When monolayer HfSSe on monolayer HfSe2, S-Hf-Se from the bottom, in AbC BcA stacking (sites lettered from the bottom, anions in capitals, strained to a common lattice) is calculated with HSE06-D3(BJ) on r²SCAN+rVV10 geometries (remark: not checked against measurements), the electrostatic potential jump from the vacuum below to the vacuum above is -79.0 mV.